Calculated properties

Within RPBE//rev-vdW-DF2, splitting of SiH2CH2CHCH2* into CH2CHCH2* + SiH2* on the mixed nickel/silicon-terminated NiSi(111) surface (remark: not checked against measurements) is found to have a reaction energy relative to isolated adsorbed species, without coadsorbate interactions of -0.52 eV.
Within r2SCAN+rVV10, the etch step *MoO2 + *O → MoO3(g) (the Mo is an adatom, and takes O from the terrace) on Mo(110) with 3.6 O/nm² on the terrace (1.12 nm² cell) (remark: not checked against measurements; its electronic state is in doubt) is found to have an energy change to the adsorbed product in its lowest-energy binding mode found of 0.71 eV and an energy to desorb the gaseous product from its lowest-energy adsorbed form found of 6.83 eV.
Within r2SCAN+rVV10, the reaction Hf-O + HF → Hf-F + H-O of one molecule with one Hf-O bond in amorphous HfO2 (mean over 3 typical bonds) (remark: this method missed its lab check on reaction energies; a learned potential made the glass; the search is unsure in glasses with a metal; many such bonds gave no path; at some sites the attacked bond doesn't fully break) is found to have a reaction energy relative to the gas-phase molecule and the pristine glass (negative = exothermic) of -0.24 eV.
Within RPBE//rev-vdW-DF2, CHCC(a) → CH(a) + C2(a) at the Al-terminated RuAl(100) surface (remark: not checked against measurements) is found to have a reaction energy relative to isolated adsorbed species, without coadsorbate interactions of 1.07 eV.
the reaction AlH2(dmap)* → AlH2* + dmap* on Cu(111) (dmap: 1-dimethylamino-2-propoxide) was studied in r2SCAN+rVV10//rev-vdW-DF2 (remark: this method puts whole depositions too far uphill), where its reaction energy relative to isolated adsorbed species, without coadsorbate interactions equals 1.14 eV.
Within r2SCAN+rVV10//rev-vdW-DF2, the reaction cyclo[CCCH2CH2CCHCHCH2]* + O* → cyclo[CCCH2CHCCHCHCH2]* + OH* on Rh(211) (remark: not checked against measurements; the slab's lower magnetic state isn't used) is found to have a reaction energy relative to isolated adsorbed species, without coadsorbate interactions of -0.33 eV.
Within r2SCAN+rVV10, the reaction O-SiH(NMe2)2* + OH → O-Si(NMe2)2* + H2O (hydrogen abstraction by a radical; following O-H* + SiH(NMe2)3 → O-SiH(NMe2)2* + HNMe2; the grafted Si is bonded to one O of the surface) on α-cristobalite SiO2(101) surface with 4.9 single silanol groups/nm² (1.63 nm² cell) (remark: not checked against measurements) is found to have a reaction energy from separated reactants to separated products of -1.14 eV, an energy of reaction with all products still adsorbed, relative to the isolated reactants of -1.39 eV and an energy required to desorb the gaseous product of 0.25 eV.
loss of one H atom from adsorbed SiHCH3 to the surface, forming SiCH3* and H*, on Si-terminated NiSi2(111) was studied in optB88-vdW//rev-vdW-DF2 (remark: not checked against measurements), where its reaction energy relative to isolated adsorbed species, without coadsorbate interactions equals -0.06 eV.
the surface reaction Si2H6* → SiH3SiH2* + H* on the silicon-terminated (111) face of C54-phase TiSi2 at an initial N(CH3)2 coverage of 3.7 per nm² (1.36 nm² cell) was studied in RPBE//rev-vdW-DF2 (remark: not checked against measurements; an adsorbed state may be short-lived; it may split as it lands), where its reaction energy relative to isolated adsorbed species, without coadsorbate interactions equals 0.44 eV.
The reaction O-Zr(C5H5)(NMe2)2* + O3 → O-Zr(NMe2)2(C5H5O3)* (oxidant's insertion; following O-H* + ZrCp(NMe2)3 → O-Zr(C5H5)(NMe2)2* + HNMe2; the grafted Zr is bonded to two O of the surface) on hydroxylated monoclinic ZrO2(-111), with 4.5 bridging OH per nm² (1.33 nm² cell) was studied in rev-vdW-DF2//r2SCAN+rVV10 (remark: not checked against measurements), where its ΔE_rxn from the separated reactants to the product equals -0.96 eV.
Within RPBE//rev-vdW-DF2, loss of one H atom from adsorbed SiHOH to the surface, forming SiOH* and H*, on Si-terminated Mo3Si(110) (remark: not checked against measurements) is found to have a reaction energy relative to isolated adsorbed species, without coadsorbate interactions of 0.33 eV.
Within rev-vdW-DF2//r2SCAN+rVV10, the etch step (*Si)2(*SiF)Si• + CF3I(g) → (*Si)2(*SiF)SiI + CF3(g) (the dangling bond taking I from CF3I) on F-terminated Si(100)-(2×1) (one F per dimer atom) (1.18 nm² cell) (remark: not checked against measurements) is found to have a reaction energy from separated reactants to separated products of -0.48 eV, a reaction energy ΔEr (free reactants to adsorbed products, desorption excluded) of -0.61 eV and an E_des of the gaseous product of 0.13 eV.
Within RPBE//rev-vdW-DF2, the reaction SiF3I* → SiF3* + I* on Ni-terminated δ-Ni2Si(100) (axes b < a < c) (remark: not checked against measurements) is found to have a reaction energy relative to isolated adsorbed species, without coadsorbate interactions of -1.30 eV.
CNH2(ads) → CNH(ads) + H(ads) on Si-terminated IrSi(011) (axes b < a < c) was studied in RPBE//rev-vdW-DF2 (remark: not checked against measurements), where its reaction energy relative to isolated adsorbed species, without coadsorbate interactions equals 0.03 eV.
Within r2SCAN+rVV10, the reaction Hf(OtBu)4 → C16H35HfO4* + H* (by C-H scission; Hf(OtBu)4 = tetrakis(tert-butoxo)hafnium) at a full inhibitor layer of ethanol (bound by EtOH → C2H5O* + ½ H2; 6.7 per nm²) on W (110), bare (1.48 nm² cell) (remark: not checked against measurements; a product has no bond to the surface, and might desorb) is found to have a reaction energy before product desorption, relative to the separated reactants of 1.00 eV.
the reaction Al(CH3CH(CH2)CH3)(Cp)* → Al(CH3CH(CH2)CH3)* + (Cp)* on Al/Co-terminated CoAl(110) was studied in rev-vdW-DF2 (remark: this method puts whole depositions too far uphill; the program warned about an electronic state), where its reaction energy relative to isolated adsorbed species, without coadsorbate interactions equals 0.15 eV.
the reaction MoO2NCl* → MoO2Cl* + N* on Mo/N-terminated β-Mo2N(001) was studied in RPBE//rev-vdW-DF2 (remark: this method puts whole depositions too far uphill), where its reaction energy relative to isolated adsorbed species, without coadsorbate interactions equals -0.26 eV.
Within r2SCAN+rVV10, the etch step *Ga + *OH + HCl(g) → *Ga-Cl + H2O(g) (HCl turning OH into H2O, with its Cl going to Ga; once the site has reacted with 1 HCl) on clean amorphous InGaZnO4 surface (1.16 nm² cell) (remark: not checked against measurements; one patch of a glass that a learned potential made; other bonds change too) is found to have an E_rxn at the best site found, isolated reactants to isolated products of -0.66 eV.
The reaction Si-N + H2O → Si-OH + H-N of one molecule with one Si-N bond in a-Si2N2O (at one 1.75 Å bond picked as typical, with the attacked Si bonded to 4 N, and the leaving N to 3 Si at angles of 90° and 151° to the bond) was studied in rev-vdW-DF2 on r2SCAN+rVV10 geometries (remark: the same calculation in r2SCAN+rVV10 missed its lab check on reaction energies; a learned potential made the glass), where its reaction energy relative to the gas-phase molecule and the pristine glass (negative = exothermic) equals 1.06 eV.
Within RPBE//r2SCAN+rVV10, the reaction AlMe2(OiPr) → AlMe(OiPr)* + Me* (AlMe2(OiPr) = isopropoxodimethylaluminium) on Co (0001), bare (0.84 nm² cell) (remark: not checked against measurements) is found to have a reaction energy before product desorption, relative to the separated reactants of -0.24 eV.
Within rev-vdW-DF2, breakdown of CNH already adsorbed on ruthenium (0001) into NH* and adsorbed C (remark: not checked against measurements) is found to have a reaction energy relative to isolated adsorbed species, without coadsorbate interactions of -0.97 eV.
Within optB88-vdW//rev-vdW-DF2, loss of one H atom from adsorbed CNH2 to the surface, forming CNH* and H*, on Al-terminated Al3Ta(110) (remark: not checked against measurements) is found to have a reaction energy relative to isolated adsorbed species, without coadsorbate interactions of 0.30 eV.
the reaction TiCpCl2* + AlH(CH3)2Cl* → TiHCpCl2* + Al(CH3)2Cl* on Al-terminated Al3Ti(110) was studied in optB88-vdW//rev-vdW-DF2 (remark: this method puts whole depositions too far uphill; an adsorbate has partly split), where its reaction energy relative to isolated adsorbed species, without coadsorbate interactions equals 0.08 eV.
Within optB88-vdW//rev-vdW-DF2, CH2CH* → C2H2* + H* on Pt(111) (remark: not checked against measurements) is found to have a reaction energy relative to isolated adsorbed species, without coadsorbate interactions of 0.09 eV.